the aqueous species Pb(C₆H₅O₂)(H₂O)₂⁺ (distorted seesaw, singlet, ligand bound by 1 phenolic O and 1 phenolic OH, protonated at coordinated phenolic O; ligand, in any protonation state: catecholate) was studied in ωB97M-V/SMD//B3LYP-D4 with no outer waters, where its intrinsic atomic orbital (IAO) charge of the Pb atom equals 1.35 e, its IAO-based charge of coordinated 1,2-benzenediolate equals -0.60 e, its average IAO charge per water ligand equals 0.13 e and its max q_IAO(H) equals 0.430 e.